Calculated properties

| formula | space group | theory | remark | result | measured |
|---|---|---|---|---|---|
| tetragonal CoFe3 | P4/mmm, #123 | r2SCAN+rVV10 | - | maximum local magnetic moment 2.86 Bohr magnetons; magnetisation μ_0M 2.50 T; magnitude of the spin polarization at the Fermi level 17 %; FM stabilisation energy against the most favourable competing order 222 meV per magnetic atom | CoFe3 (phase not stated): saturation magnetisation 2.504 T (298 K) |
| monoclinic GdTl3I6 | P21/c, #14 | r2SCAN | the magnetic order is undecided | maximum local magnetic moment 7.01 Bohr magnetons; magnetisation μ_0M 0.19 T; FM stabilisation energy against the most favourable competing order 0.0 meV per magnetic atom | - |
| triclinic OsGa15Cu16Se24S8 | P1, #1 | r2SCAN | - | maximum local magnetic moment 0.39 Bohr magnetons; magnetisation μ_0M 0.00 T; FM stabilisation energy against the most favourable competing order -4 meV per magnetic atom | - |
| spinel CoNi2O4 | Fd-3m, #227 | r2SCAN | - | maximum local magnetic moment 2.69 Bohr magnetons; magnetisation μ_0M 0.17 T; magnitude of the spin polarization at the Fermi level 100 %; FM stabilisation energy against the most favourable competing order -236 meV per magnetic atom | - |
| triclinic CoPb15Te24 | P1, #1 | r2SCAN+rVV10 | - | maximum local magnetic moment 2.22 Bohr magnetons; magnetisation μ_0M 0.00 T; FM stabilisation energy against the most favourable competing order -2 meV per magnetic atom | - |
| triclinic Hf7AgO16 | P1, #1 | PBE0 | the magnetic order is undecided | maximum local magnetic moment 0.49 Bohr magnetons; magnetisation μ_0M 0.04 T | - |
| tetragonal InVTi2 | P4/mmm, #123 | r2SCAN | - | maximum local magnetic moment 1.53 Bohr magnetons; magnetisation μ_0M 0.00 T; magnitude of the spin polarization at the Fermi level 0.00 %; FM stabilisation energy against the most favourable competing order -21 meV per magnetic atom | - |
| Ru2CrSn | Fm-3m | r2SCAN | - | maximum local magnetic moment 2.57 Bohr magnetons; magnetisation μ_0M 0.00 T; magnitude of the spin polarization at the Fermi level 0.00 %; FM stabilisation energy against the most favourable competing order -65 meV per magnetic atom | - |
| Li3CoMn2O6 | C2 | r2SCAN | - | maximum local magnetic moment 3.22 Bohr magnetons; magnetisation μ_0M 0.00 T; FM stabilisation energy against the most favourable competing order -19 meV per magnetic atom | - |
| orthorhombic CrNiPr2Sr2O8 | Amm2, #38 | r2SCAN+rVV10 | 4f moments left out; the magnetic order is undecided | maximum local magnetic moment 1.66 Bohr magnetons; magnetisation μ_0M 0.26 T | - |
| B2 TiCo | Pm-3m | r2SCAN | - | maximum local magnetic moment 1.41 Bohr magnetons; magnetisation μ_0M 0.39 T; magnitude of the spin polarization at the Fermi level 65 %; FM stabilisation energy against the most favourable competing order 86 meV per magnetic atom | - |
| CaMo2O4 | I-4m2 | r2SCANh | - | maximum local magnetic moment 1.40 Bohr magnetons; magnetisation μ_0M 0.00 T | - |